r2SCAN+D4 predicts that Ga6Al2N5P3 (Cm) has a density of electronic states g(E) within roughly 0.4 eV on either side of the Fermi level of 0.027 states/eV per atom. DFT-PBEsol predicts that PuFe3B2 (P6/mmm) (remark: doubtful) has a density of electronic states g(E) within roughly 0.4 eV on either side of the Fermi level of 1.306 states/eV per atom, a spin polarisation near the Fermi level of 64.72 % and a maximum site-projected spin moment of 4.132 μ_B. SG4 predicts that a Mo-for-W substitution (Mo_W) in WAl5 (C2/c) (substituted fraction x = 1/6) has a density of electronic states g(E) within roughly 0.4 eV on either side of the Fermi level of 0.267 states/eV per atom. DFT-r2SCAN predicts that O substituting for N (site 1 of 5) in Ti2Nb4CN5 (P1) (1 in 15) has a density of electronic states g(E) within roughly 0.4 eV on either side of the Fermi level of 0.399 states/eV per atom. DFT-PBEsol predicts that Pd substituting for Si in TaSi2 (P3212) (1 in 18) has a density of electronic states g(E) within roughly 0.4 eV on either side of the Fermi level of 0.308 states/eV per atom. r2SCAN+SOC predicts that a neutral Nb monovacancy (V_Nb) in Ba2TiNbO6 (Fm-3m) (calculated in a cell of 40 atoms) has a density of electronic states g(E) within roughly 0.4 eV on either side of the Fermi level of 0.214 states/eV per atom. DFT-PBEsol gives La2Pd3AlSi4 (P-4m2) a density of electronic states g(E) within roughly 0.4 eV on either side of the Fermi level of 0.336 states/eV per atom. DFT-PBEsol predicts that ScPt2 (Fddd) has a density of electronic states g(E) within roughly 0.4 eV on either side of the Fermi level of 0.350 states/eV per atom. DFT-PBEsol predicts that Fe4Co (P-3m1) has a density of electronic states g(E) within roughly 0.4 eV on either side of the Fermi level of 1.428 states/eV per atom. DFT-PBEsol predicts that a neutral Rh-on-Pd antisite defect (Rh_Pd) in RhPdCu6 (P4/mmm) (calculated in a cell of 32 atoms) has a density of electronic states g(E) within roughly 0.4 eV on either side of the Fermi level of 0.750 states/eV per atom. DFT-PBEsol gives Zr4ZnCdO (P-1) a density of electronic states g(E) within roughly 0.4 eV on either side of the Fermi level of 0.804 states/eV per atom and a formation energy referenced to the C2/m phases of Zr4Zn2O and Zr4Cd2O of 16.82 meV atom⁻¹. DFT-r2SCAN gives a Ge-for-Ga substitution (Ge_Ga) in Ca3Cu7Ga2 (C2/m) (substituted fraction x = 1/6) a density of electronic states g(E) within roughly 0.4 eV on either side of the Fermi level of 0.444 states/eV per atom. DFT-PBEsol predicts that an Al-for-Ga substitution (Al_Ga) in ScZn2Ga2 (I4/mmm) (substituted fraction x = 1/10) has a density of electronic states g(E) within roughly 0.4 eV on either side of the Fermi level of 0.265 states/eV per atom. DFT-PBEsol gives Hf6GeAs2 (P31m) a density of electronic states g(E) within roughly 0.4 eV on either side of the Fermi level of 0.451 states/eV per atom. r2SCAN+SOC predicts that a Cd-for-Zn substitution (Cd_Zn) (site 2 of 3) in ScHf2Zn9 (C2/m) (substituted fraction x = 1/27) has a density of electronic states g(E) within roughly 0.4 eV on either side of the Fermi level of 0.580 states/eV per atom. r2SCAN+rVV10 predicts that Pt substituting for Ir (14-fold site) in Zr3Ir4 (R-3) (1 in 16) has a density of electronic states g(E) within roughly 0.4 eV on either side of the Fermi level of 0.552 states/eV per atom. r2SCAN+SOC predicts that In substituting for Si in Co2HfSi2 (I4/mmm) (1 in 10) has a density of electronic states g(E) within roughly 0.4 eV on either side of the Fermi level of 0.508 states/eV per atom. DFT-PBEsol predicts that TiCr6P4 (P-6m2) has a density of electronic states g(E) within roughly 0.4 eV on either side of the Fermi level of 1.035 states/eV per atom. BLYP gives LaYZnAl (F-43m) a density of electronic states g(E) within roughly 0.4 eV on either side of the Fermi level of 0.815 states/eV per atom. r2SCAN+SOC predicts that a neutral Ga-on-Zn antisite (site 2 of 2) in MgIr4Zn2Ga (P4/mmm) (32-atom cell) has a density of electronic states g(E) within roughly 0.4 eV on either side of the Fermi level of 0.489 states/eV per atom. r2SCAN+SOC gives a Cu-for-Nb substitution (Cu_Nb) in Nb4O5 (P4_2/nmc) (substituted fraction x = 1/16) a density of electronic states g(E) within roughly 0.4 eV on either side of the Fermi level of 0.310 states/eV per atom. WC gives a neutral Ga monovacancy (V_Ga) (site 1 of 3) in Sr2Zn3Ga4Si (P-4m2) (calculated in a cell of 30 atoms) a density of electronic states g(E) within roughly 0.4 eV on either side of the Fermi level of 0.340 states/eV per atom. r2SCAN+rVV10 predicts that Cu substituting for Os in ThOs2 (Fd-3m) (1 in 16) has a density of electronic states g(E) within roughly 0.4 eV on either side of the Fermi level of 0.904 states/eV per atom. DFT-HSE06 gives a neutral Ni monovacancy (V_Ni) (site 1 of 3) in WNi7 (P-6m2) (calculated in a cell of 24 atoms) (remark: doubtful: the average over energy may be far from the value at the Fermi level itself, and can even change the other way) a density of electronic states g(E) within roughly 0.4 eV on either side of the Fermi level of 0.527 states/eV per atom.